DFT results

interstitial H at the coincidence interface of NiAl(110) with two sheets of graphene (one solute atom per 1.04 nm², matched at 9:20 surface cells, rotated by 30°, graphene strained by 0.8% and -1.2%) was studied in r2SCAN+rVV10 (remark: not checked against measurements; an idealized interface, with no sites tried inside the graphene), where its free-surface segregation energy from an interstitial site in bulk NiAl (negative if bound) (solute on the graphene fracture surface) equals 0.77 eV.
the balanced reaction Ru(CH2CHCHCH2)(CO)3(g) + 11 H2O(g) ⟶ Ru(s) + 14 H2(g) + 7 CO2(g) was studied in rev-vdW-DF2 (remark: this method missed its lab check, putting depositions too far uphill), where its electronic reaction energy ΔEr equals 3.63 eV, its reaction free energy at 200 °C with each gas at 1 bar equals -3.17 eV, its reaction free energy at 300 °C with each gas at 1 bar equals -4.09 eV and its reaction free energy at 400 °C with each gas at 1 bar equals -5.03 eV.
Within RPBE on r2SCAN+rVV10 geometries, single Mn atom on unsupported 1H-phase MoSe2 monolayer with one Mo atom removed (remark: the same calculation in r2SCAN+rVV10 missed its lab check) is found to have an Eb at the lowest-energy site, relative to the free atom (positive = bound) of 7.43 eV and a ΔE at the most stable site, relative to an adatom on the defect-free sheet of -7.26 eV.
Within HSE06 on r2SCAN geometries, a Ga atom (bonded to 5 O; 3.98 Å from the defect) at an O vacancy holding one H (charge +1; as H on metal; the missing O was bonded to 3 Ga; nearest metals Ga at 2.0 Å, Ga at 2.4 Å, Ga at 2.5 Å, Ga at 3.1 Å and Zn at 3.5 Å) in amorphous Ga-Zn oxide (Ga:Zn = 5:1) (remark: such values missed their lab check; a learned potential made the glass; the sign means little, as η is near 1) is found to have a quadrupole interaction constant C_Q of the ⁷¹Ga nucleus of 12.0 MHz.